First-principles data

| Compound | Space group | System | Functional | Remark | Result |
|---|---|---|---|---|---|
| Si(111) with a full monolayer of OH in on-top sites | - | In atom (in C2H6In; bonded to 2 C, and to O of the surface) of reacted InMe3 (split into C2H7InO (with OH from the slab, with no bond to the surface) and CH3 (on Si)), areal coverage of 0.87 per square nanometer | PBEsol ΔSCF on r2SCAN+rVV10 geometries | not checked against measurements; an idealized termination; other products may be lower; less sure, as electrons probably drifted into a level that the hole pulls down | In 3d5/2 chemical shift with respect to In bonded to 3 C in trimethylindium (TMI) vapor -0.40 eV |
| reaction 5 TiCpCl3(g) + 23 SiH4(g) → Ti5Si3(s) + 5 cyclo[CH(SiH3)CHCHCHCH](g) + 15 SiH3Cl(g) + 16 H2(g) | - | - | RPBE//rev-vdW-DF2 | this method missed its lab check, putting depositions too far uphill | ΔE_rxn (electronic) 6.61 eV; free energy of reaction, ΔGr, at 200 °C and a partial pressure of 1 bar for each gas 1.41 eV; free energy of reaction, ΔGr, at 300 °C and a partial pressure of 1 bar for each gas 0.42 eV; free energy of reaction, ΔGr, at 400 °C and a partial pressure of 1 bar for each gas -0.62 eV |
| elementary step Mo(N(CH₃)₂)4(NH₃)* → Mo(N(CH₃)₂)4* + NH₃* on the Mo/N-terminated β-Mo₂N(001) surface | - | - | harmonic transition-state theory on r2SCAN+rVV10//rev-vdW-DF2 | the same calculation in rev-vdW-DF2 missed its lab check on barriers; may include the slab's own magnetism; the barrier may be far too high, as the path may not begin at the reactant's lowest pose; no saddle, as the path falls straight to the products; further bonds break past the saddle | log10 of the rate constant of the forward reaction in s⁻¹ at 200 °C 7.4; log10 of the rate constant of the forward reaction in s⁻¹ at 300 °C 8.4; log10 of the rate constant of the forward reaction in s⁻¹ at 400 °C 9.2 |
| Al3 In1 P4 | P4̄3m | sodium in an interstitial position, chemically ordered alloy | DD-RSH-CAM | a lower state may be missing; this method missed its lab check | most positive stable charge 1 e; lowest stable charge state 0.00 e |
| aluminum nitride | - | nickel-on-aluminum substitution, charge -2, spin 1/2, about Cs symmetry, nucleus: Al with 4 N at 1.82 to 1.91 Å, 3.17 Å from the atom with the most spin | DD-PBE0 on HSE06 geometries | - | aluminum-27 nuclear quadrupole coupling eQV_zz/h -6.12 MHz; Voronoi spin population of the atom 0.001 electrons |
| amorphous Ga2O3 | - | O atom (bonded to 3 Ga; 3.16 Å from the defect) at interstitial H (charge -1; as H on metal; nearest metals Ga at 1.6 Å, Ga at 1.8 Å, Ga at 2.8 Å, Ga at 2.8 Å and Ga at 3.0 Å) | r²SCAN | such values missed their lab check; a learned potential made the glass; usually not the lowest form at this charge; includes a lasting rearrangement of the glass | oxygen-17 quadrupolar coupling C_Q 6.00 MHz; EFG asymmetry parameter η 0.34 |
| amorphous In-Ga-Zn-O (In:Ga:Zn = 3:2:1) | - | Ga atom (bonded to 4 O at 1.81 to 1.91 Å), melt-quench model no. 3, without defects | r2SCAN with semicore states | such values missed their lab check; a learned potential made the glass | ⁷¹Ga NMR quadrupolar coupling parameter C_Q 24.0 MHz |
| bilayer of ZrSSe (S-Zr-Se from the bottom) on ZrSSe (Se-Zr-S from the bottom) with its upper layer shifted 1/6 of the cell's long diagonal from AcB BaC stacking | - | sites lettered from the bottom, anions in capitals, AcB CbA is at 1/3 | r2SCAN+rVV10 | not checked against measurements | total energy minus that of the AcB CbA stacking 29.77 meV per unit cell; interlayer spacing d (between the facing atomic planes) 3.360 angstrom |
| HfS2 (P-3m1) with Nb on 4.17% of the Hf sites (6.2×10²⁰ cm⁻³) | - | bulk layered crystal, periodic array of neutral dopants, at the undoped r2SCAN+rVV10 lattice, site symmetry 2/m, no spin-orbit coupling | r2SCAN on r2SCAN+rVV10 geometries | not checked against measurements; another form is close in energy, and other methods may prefer it | mean energy of the minority-spin Nb d level in the conduction band above the valence band edge 1.52 eV; E − EV at the bottom of the minority-spin Nb d conduction-band level 1.28 eV; E_top(Nb d, minority spin, in CB) − E_VBM 2.22 eV; electron occupancy of the spin-down (minority) Nb d level in the conduction band 0.0 %; Nb weight of the minority-spin Nb d level in the CB 40 % |
| one absorbed water molecule (undissociated or split into a hydroxyl pair) in an amorphous oxide with cation ratio In:Ga:Zn = 1:4:1 | - | at a site beside a void where it rests at charge 0 as two hydroxyls, with O bonded to Zn at 2.01 Å, Zn at 2.08 Å, In at 2.17 Å, and O bonded to Ga at 1.98 Å, Ga at 1.98 Å, Fermi level at the conduction band minimum, against water vapour | HSE06 (relaxed in HSE06) | a learned potential made the glass; not checked against measurements, and a related check on crystals missed; without dispersion; one site in one model | charged-state formation energy (q = 0) -0.14 eV |
| TaN | Fm-3m | free-standing 0.78 nm thick (110) film, 5 atomic layers | RPBE on rescaled r2SCAN geometries | not checked against measurements | energy per atom relative to the bulk crystal at 0 K 0.284 eV/atom; effective surface energy γ_eff at 0 K (excess energy per nominal area) 1.64 J m⁻² |
| β-silicon carbide | - | tantalum interstitial migration, path: the lowest for long-range travel, charge +4 | r²SCAN | not checked against measurements | diffusion barrier at -1.5% volume change under isotropic (hydrostatic) strain 2.385 eV; diffusion barrier at +1.5% volume change under isotropic (hydrostatic) strain 2.314 eV; migration energy at -2% biaxial strain in the (001) plane for the most favorable orientation 2.280 eV; migration energy at +2% biaxial strain in the (001) plane for the most favorable orientation 2.134 eV; activation energy for migration in the most favorable orientation, uniaxially stressed along [110] to -1% strain 2.303 eV; activation energy for migration in the most favorable orientation, uniaxially stressed along [110] to +1% strain 2.281 eV |
| 8-formula-unit perovskite SrZrO₃ cell containing 1 Mg in place of Zr and 1 vacant O site | - | minimum-energy configuration among those sampled, fully optimized, P1 symmetry, a ≤ b ≤ c in pseudocubic notation, monodomain, clamped-cell response at 0 K | r2SCAN+rVV10 with PBEsol's Born charges and ε∞ | not checked against measurements | differential permittivity along a averaged over fields from −1 to +1 MV/cm 32.3; dielectric polarisation induced along a by a 1 MV cm⁻¹ field in the lower-permittivity sense 2.76 μC/cm2; dielectric energy density under 1 MV/cm applied in the less polarizable sense along a 1.37 J/cm³; polarization change ΔP along a under 1 MV/cm applied in the dielectrically softer sense 2.78 μC/cm2; a-axis stored energy density U at 1 MV/cm for the softer polarity 1.38 J/cm³ |
| monoclinic HfO₂ with a fluorinated (001) face carrying bridging fluorine at an areal density of 7.6 nm⁻² | - | F atom (bonded to C; one of 2 alike) of intact adsorbed CHF3, areal coverage of 0.95 per square nanometer | HSE06 ΔSCF on r2SCAN+rVV10 geometries | not checked against measurements; one of several forms of this termination; the surface is metastable, as it has a lower form | ΔBE(F 1s) vs. F bonded to C in CHF₃(g) -0.24 eV |
| bixbyite indium(III) oxide | Ia3̄ | indium vacancy complexed with a titanium-on-indium substitution, on In bonded to 6 O at 2.18 Å on average and In bonded to 6 O at 2.19 Å on average, magnetization 1 μB per cell at charge -1 and 0 μB per cell at charge -2, not the lowest-energy form at charge -1 | DD-r2SCAN | one charge is never the lowest (negative U) | ΔQ (-1/-2) 2.98 amu^½ Å; largest atom displacement on changing charge state, -1/-2 0.17 angstrom |
| β-Si₃N₄(0001) with 6.0 NH₂/nm² and 6.0 NH/nm² | - | band of the rock of NH2 bonded to Si (5 modes per cell) at the reacting site before the step Ru(dmbd)(CO)3 → Ru(dmbd)(CO)2* + CO (dmbd = 2,3-dimethylbutadiene), computational cell 1.5 nm² in area | PBEsol | such values missed their lab check in r2SCAN+rVV10 | harmonic band position averaged over modes with intensities as weights 874 cm-1 |